First-principles data

| compound | space group | system | method | total (electronic + ionic) dielectric constant | experiment |
|---|---|---|---|---|---|
| wurtzite AlN | P63mc | +3% biaxial strain in the (0001) plane | r2SCAN+D4 | 8.7 | unstrained AlN (P63mc): static permittivity = 9 |
| CaF4Mg | Cmmm, #65 | +2.4% uniaxial strain parallel to [100] | GGA-PBE | 6.3 | - |
| wurtzite aluminium phosphide | P63mc, #186 | under 8 GPa pressure | GGA-PBEsol | 10.3 | AlP (zincblende, F-43m) at ambient pressure: static permittivity = 9.8 (298 K) |
| ordered Mg0.5Cd0.5PbO2 | Pm, #6 | +5.4% [001]/[010] shear strain | GGA-PBE | 11.5 | - |
| BeBrCl | Pbam | -2% uniaxial strain along [001] | PBE+D3(BJ) | 3.8 | - |
| PbSSeZn | R3m, #160 | - | GGA-PBEsol | 11.6 | - |
| silicon nitride | Fd-3m, #227 | in the Ge3N4 lattice | GGA-PBE | 18.6 | unstrained Si3N4 (phase not stated): static permittivity = 7.5 (300 K) |
| Ca2H6Os | Fm-3m, #225 | in the Sr2OsH6 lattice | GGA-PBEsol | 16.3 | - |
| ordered Cd0.5Mg0.5BrI | Pmm2, #25 | - | PBE+D3(BJ) | 7.1 | - |
| NaGe2N3 | Cmc21 | -1.5% uniaxial strain along [010] | GGA-PBE | 9.9 | - |
| ordered ZnSe0.25S0.75 | P-43m, #215 | under 10 GPa pressure | GGA-PBEsol | 8.3 | - |
| cadmium(II) chloride | R-3m, #166 | - | PBE+D3(BJ) | 7.0 | - |
| ordered AlP0.5As0.5 | P3m1, #156 | -2.4% uniaxial strain parallel to [0001] | GGA-PBEsol | 11.1 | - |
| ordered Ga0.5Al0.5P | Cm, #8 | under biaxial strain of +1.6% in the (001) plane, other dimensions fixed | GGA-PBEsol | 11.9 | - |
| InScN2 | P3m1 | - | r²SCAN | 12.9 | - |
| rocksalt lithium fluoride | - | +1.6% strain along the [001] axis, no transverse cell relaxation | DFT-LDA | 8.3 | unstrained LiF (Fm-3m): static permittivity = 9.27 (298 K, static field) |